DFT results

| Compound | Space group | Case | Method | Remark | Result |
|---|---|---|---|---|---|
| Al(111) (clean surface) | - | C atom (bonded to H and 2 O, and to Al of the surface) of intact adsorbed HCOOH, surface coverage 0.91 nm⁻² | r²SCAN on r²SCAN+rVV10 geometries | - | Bader charge of C (ground state) 0.35 e; Bader charge of C (with the core hole, counting its charge) -0.28 e; adsorbate's gain of Bader electrons with the core hole (which overstates the charge transfer) 0.50 |
| zinc monosulfide | P63mc | wurtzite, uniaxial tension along [2-1-10], all other stress components relaxed | PBEsol | - | true tensile stress (at 1% tensile strain) 0.91 GPa; true tensile stress (at 2.5% tensile strain) 2.24 GPa; true tensile stress (at 5% tensile strain) 4.29 GPa; true tensile stress (at 7.5% tensile strain) 6.06 GPa; true tensile stress (at 10% tensile strain) 7.64 GPa; true tensile stress (at 12.5% tensile strain) 8.88 GPa |
| surface reaction CHC(C)NH2_ads → CHC(C)NH_ads + H_ads on CoSi2(110), Co/Si termination | - | - | rev-vdW-DF2 | not checked against measurements | reaction energy (each species adsorbed separately) -0.39 eV |
| added Mo atom in a-GeSe | - | EF at midgap | r2SCAN | not checked against measurements; a learned potential made the glass; no lower charge was tried | most stable charge state 0.00 e |
| gas-phase oxidative-addition TS for Mo(CH2CHCHCH2)2 + H2O → MoH(CH2CHCHCH2)2(OH) | - | S = 1 pathway | ωB97X-D3(BJ) | - | O-H distance (breaking bond) 1.66 Å; O-H Mayer bond order (breaking bond) 0.26; Mo-O distance (forming bond) 2.09 Å; Mo-O Mayer bond order (forming bond) 0.63; Mo-H distance (forming bond) 1.81 Å; Mo-H Mayer bond order (forming bond) 0.58 |
| the reaction SiH2I2* → SiH2I* + I* on Si-terminated IrSi(011) (axes b < a < c) precovered with 19.1 Ir per nm² | - | 1.57 nm² cell | harmonic transition-state theory on r²SCAN+rVV10//rev-vdW-DF2 | the same calculation in rev-vdW-DF2 missed its lab check on clean surfaces' barriers; the surface itself rearranges; the saddle is mainly another motion than the bond's breaking | log10 of the reaction probability per collision from the gas (300 °C) 0.0 |
| gas-phase reaction Pt(C5Me5)2 → Pt(C5Me5) + C5Me5 | - | - | a collision-limit estimate on r²SCAN-D4//PBE0-D3(BJ) | not checked against measurements | log10 of an upper bound on the high-pressure rate constant in s⁻¹ (200 °C) -12.1; log10 of an upper bound on the high-pressure rate constant in s⁻¹ (300 °C) -6.4; log10 of an upper bound on the high-pressure rate constant in s⁻¹ (400 °C) -2.3 |
| amorphous SiO2 with an OH coverage of 4.1 nm⁻² | - | etch step (*O)3Si(OH) + HF(g) + HF(g) → (*O)3SiF + HF(g) + H2O(g) (HF replacing OH, with a second HF as the proton's relay), Si site with initial Si–O bond lengths of 1.59, 1.61, 1.64 and 1.65 Å, cell area 1.45 nm² | RPBE//r²SCAN+rVV10 | not checked against measurements; one patch of a glass that a learned potential made; one site of one small amorphous model; the surface is metastable, as it has a lower form | co-adsorption energy of both molecules before reaction (negative if bound) -0.82 eV; reaction energy (from the separated reactants to the separated products) -0.15 eV; reaction energy (from the separated reactants to the separated products, at the best site found) -0.33 eV; reaction energy (from the separated reactants to the adsorbed products, before desorption) -0.42 eV; desorption energy of both gaseous products 0.27 eV |
| reaction Cu(P(CH3)3)Cp(g) + 1/2 Al(C2H5)3(g) → Cu(s) + 1/2 Al(C2H5)2Cp(g) + 1/2 CpH(g) + P(CH3)3(g) + 1/2 C2H4(g) | - | - | RPBE//rev-vdW-DF2 | this method missed its lab check, putting depositions too far uphill | electronic reaction energy -0.02 eV; reaction free energy with each gas at 1 bar (200 °C) -0.68 eV; reaction free energy with each gas at 1 bar (300 °C) -0.80 eV; reaction free energy with each gas at 1 bar (400 °C) -0.92 eV |
| a shorted capacitor of polar (Pca21) ZrO2 (001) between Mo(110) electrodes | - | 8 cation planes thick, bcc Mo strained to fit the film, abrupt single-domain model, polarization counted from cubic fluorite, with 1/2 O removed and 1/2 F added for each outermost cation at its top interface, polarized away from the top interface | PBEsol with a finer k-mesh on r²SCAN+rVV10 geometries | not checked against measurements; includes any change in the interface's reconstruction | energy change from the stoichiometric interface (relative to O2 and F2 at 0 K, uncorrected) 0.49 eV per O replaced |
| superlattice of alternating (100) layers of anatase TiO2 and ZrO2 | - | alternating 2 and 2 cation layers, stress-free, SG P2/c, directions along the undistorted anatase axes | PBEsol | not checked against measurements | lattice constant a 3.850 Å; lattice constant b 3.936 Å; lattice constant c 10.183 Å; volume per formula unit 38.57 Å³; largest deviation of a cell angle from 90° 1.2 degrees |
| β-Si3N4(0001) with NH2 and NH coverages of 6.0 and 6.0 nm⁻² | - | band of the rock of CH3 bonded to C (mixed with the rock of CH3 bonded to N; the higher in wavenumber of 2 such; 2 modes per cell) at the reacting site before the step N-Hf(NH2)(NEtMe)2* + NH3 → N-Hf(NH2)2(NEtMe)* + HNEtMe (earlier: Hf(NEtMe)4 binds at N-H and loses NEtMe as HNEtMe, then NH3 replaces the grafted group's NEtMe with NH2, releasing HNEtMe), cell covering 1.5 square nanometres | rev-vdW-DF2 | not checked against measurements | infrared intensity (per cell, field normal to the surface) 0.7 km/mol |
| carbon | Fd-3m | substitutional Ga (Ga_C), charge 0, spin 1/2, about C3v symmetry, nucleus: C with 4 C at 1.52 to 1.56 Å, 4.17 Å from the atom with the most spin, mean of 3 alike | r²SCAN on HSE06 geometries | in a test radical the isotropic part was over 25% off the all-electron value | isotropic ¹³C hyperfine coupling a 3.14 MHz; axial ¹³C hyperfine coupling b (A∥ = a + 2b) 2.59 MHz |
| TiSi2(001) (Strukturbericht C54, clean surface) | - | Br atom (bonded to Ti of the surface; one of 2 alike) of reacted Br2 (split into 2 × Br (on Ti)), surface coverage 0.64 nm⁻² | PBEsol ΔSCF on r²SCAN+rVV10 geometries | its lab check passed, but had no case like this; the thin slab distorts; the surface is metastable, as it has a lower form; other products may be lower | core-level Br 3d5/2 binding energy (from the Fermi level, calibrated to one measured line) 68.52 eV |
| hydroxylated hexagonal La2O3(0001), with 10.0 OH per nm² | - | surface O atom (bonded to 2 La, and to Ta of the adsorbate; 0.2 Å above the adsorbate-free surface's top heavy atom) beside the adsorbed product of the step O-H* + TaCl5 → O-TaCl4* + HCl, coverage 0.83 per nm² | HSE06 ΔSCF on r²SCAN+rVV10 geometries | its lab check passed, but had no case like this; one of several forms of this termination; the surface is metastable, as it has a lower form; the substrate's O line converged slowly; the product may have lower forms; a little less sure, as it converged slowly | core-level O 1s binding-energy shift (relative to the substrate's own line) 3.73 eV |
| a-InZnO (In:Zn = 1:5) | - | Zn atom (bonded to 4 O; 3.94 Å from the defect) at an O vacancy holding two H (charge +2; as one H on metal and a hydroxyl; the missing O was bonded to 4 Zn; nearest metals Zn at 1.9 Å, Zn at 2.0 Å, Zn at 2.2 Å, Zn at 2.4 Å and Zn at 2.7 Å) | r2SCAN | such values missed their lab check; a learned potential made the glass; the sign means little, as η is near 1 | quadrupole coupling C_Q of ⁶⁷Zn 20.1 MHz; field-gradient asymmetry η 0.94 |
| CH3OH* → CH3O* + H* step on the (111) facet of Rh precovered with 1.3 hfac per nm² | - | 1.57 nm² cell, hfac: hexafluoroacetylacetonate | harmonic transition-state theory on rev-vdW-DF2 | this method missed its lab check on clean surfaces' barriers; the barrier may be too high, as the path starts above the reactants' lowest state | log10 of the forward rate constant in s⁻¹ (200 °C) 2.3; log10 of the forward rate constant in s⁻¹ (300 °C) 4.3; log10 of the forward rate constant in s⁻¹ (400 °C) 5.7; log10 of the backward rate constant in s⁻¹ (300 °C, per site at unit coverages) 4.4 |
| polar orthorhombic (Pca21) Hf0.75Zr0.25O2 with Ca on 6.25% of the cation sites and compensating vacancies on 3.12% of the O sites | - | stress-free, one quasi-random Hf23Zr7Ca2O62 cell, uniform polarization reversal with oxygen crossing the cation planes, through Pbcm | r2SCAN | not checked against measurements | switching barrier 156.3 meV per formula unit; energy of the reversed state relative to the start, with the dopants left in place -3.2 meV per formula unit; spontaneous polarization (half the charge switched along c) 65.2 μC/cm² |
| AlF3 in the amorphous phase | - | ligand transfer F* + B(CH3)3 → CH3* + BF(CH3)2, which hands CH3 to a top Al atom (originally bonded to 5 F), simulation cell with a 1.39 nm² cross-section parallel to the surface | ωB97M-V//r²SCAN+rVV10 | r2SCAN+rVV10 missed its lab check on barriers; a higher saddle may lie on the way; one site of one small amorphous model | activation barrier (from the adsorbed state) 1.00 eV; transition-state energy (relative to the separated reactants) 0.38 eV; reverse barrier (from the adsorbed products) 0.51 eV; overall barrier (largest rise from any state to a later one, desorption included) 1.00 eV |
| moly disilicide | I4/mmm | Si-site Bi (Bi_Si) | r2SCAN | not checked against measurements; may not be converged with the cell's size | solution energy (against bulk Bi and bulk Si) 4.10 eV |
| hydroxylated monoclinic HfO2(-111), with 2.3 terminal OH and 2.3 bridging OH per nm² | - | reaction OH* + H2O2 → OOH* + H2O (surface group's replacement), 1.31 nm² cell | HSE06-D3(BJ)//r²SCAN+rVV10 | not checked against measurements; the barrier may be largely the molecule's release from another site; the reference surface relaxed to a lower form; the surface rearranged as it relaxed | activation barrier (from the adsorbed state) 0.34 eV; transition-state energy (relative to the separated reactants) -1.18 eV; reverse barrier (from the adsorbed products) 0.02 eV; overall barrier (largest rise from any state to a later one, desorption included) 1.39 eV |
| wurtzite AlN | P63mc | Ge on Al's site next to Si on Al's site, charge +1, spin 1/2, about Cs symmetry, nucleus: Al with 4 N at 1.88 to 1.90 Å, 3.16 Å from the atom with the most spin, mean of 2 alike | PBEsol on HSE06 geometries | this charge is never the stable one | net spin on the atom (in its Voronoi cell) 0.009 electrons |
| trimolybdenum silicide | Pm-3n | Ga diffusing by the vacancy mechanism, Mo-site substitutional–vacancy pair, vacancy also on the Mo site | PBEsol on r²SCAN geometries | not checked against measurements | solute-vacancy binding energy (positive if they attract) 0.68 eV |
| cobalt metal | P63/mmc | unsupported 1.19-nm-thick nanosheet with (0001) faces, made, thickness: 6 atomic layers, top-side adsorbate: ordered Cl at 9.6 atoms/nm², temperature: 300 K, transport direction: [11-20] | PBEsol | not checked against measurements; the adsorbed atoms are so close that they probably repel and overlap; for the clean film: a lower magnetic state may have been missed | ratio to the clean film's ballistic conductance (along the same crystal direction) 0.800 |
| zirconium disilicide | Cmcm | Pt diffusing by the vacancy mechanism, substitutional on the Si site, bound to V_Si, lattice parameters c < a < b, chemical-potential bounds set by elemental phases or spontaneous vacancies, no competing compounds | optB86b-vdW on r²SCAN geometries | the same calculation in r2SCAN missed its lab check; diffusion in real samples may be far faster | activation energy of diffusion with equilibrium vacancies (Zr-rich) 1.98 eV; activation energy of diffusion with equilibrium vacancies (Si-rich) 2.98 eV |
| adsorbed Pt monomer on Mo(110) stretched biaxially by 3% | - | - | RPBE | not checked against measurements | hopping diffusion barrier in the easiest direction 0.471 eV |
| zirconium(IV) oxide | P42/nmc | tetragonal structure, uniaxial tension along [100], other stresses relaxed | r2SCAN | - | stiffness of the softest long-wavelength acoustic wave (at 1% tensile strain) 16.4 GPa |
| hafnon (hafnium(IV) silicate) | - | vacancy–La complex (V_O–La_Hf), charge -2, spin 1/2, about Cs symmetry, nucleus: Hf with 8 O at 2.09 to 2.35 Å, 3.54 Å from the atom with the most spin | DD-PBE0 on HSE06 geometries | hardly checked against measurements for such a metal; the orbital term is left out, and may be large; the isotropic part lacks core polarization | isotropic ¹⁷⁷Hf hyperfine coupling a 10.4 MHz; axial ¹⁷⁷Hf hyperfine coupling b (A∥ = a + 2b) -0.35 MHz |
| oxidative addition Co(CO)3(g) + Cl2(g) → CoCl2(CO)3(g) | - | - | ωB97M-V//ωB97X-D3(BJ) | this method missed its lab check on transition metals' reaction enthalpies; the path may end in a higher isomer of the product | reaction enthalpy at 298 K -299.4 kJ/mol; Gibbs energy of reaction at 100 °C and 1 bar -248.8 kJ/mol; Gibbs energy of reaction at 200 °C and 1 bar -234.7 kJ/mol; Gibbs energy of reaction at 300 °C and 1 bar -220.7 kJ/mol; Gibbs energy of reaction at 400 °C and 1 bar -206.8 kJ/mol |
| ordered In0.5Al0.5P | P-4m2 | Al-site Co (Co_Al) | r²SCAN with HSE06 band edges | this method missed its lab check | highest stable charge 1 e |
| MgO | Fm-3m | F on O's site next to Ga on Mg's site, charge +1, spin 1/2, about C4v symmetry, nucleus: Mg with 1 F at 1.95 Å and 5 O at 1.99 to 2.10 Å, 4.49 Å from the atom with the most spin | HSE06 | this charge is never the stable one | quadrupole coupling eQVzz/h of ²⁵Mg -3.20 MHz; field-gradient asymmetry η 0.00; net spin on the atom (in its Voronoi cell) 0.003 electrons; net s spin on the atom (in its PAW sphere) 0.001 electrons; net p spin on the atom (in its PAW sphere) 0.001 electrons |
| CF2/α-Al2O3(1-102) adsorption system, bare surface | - | coverage 0.82 × 10¹⁴ cm⁻², molecular state | RPBE-D3//r²SCAN+rVV10 | not checked against measurements; at best metastable, as a reacted form is lower in r2SCAN+rVV10; a bond of the surface opens | adsorption energy (negative if bound) -1.08 eV |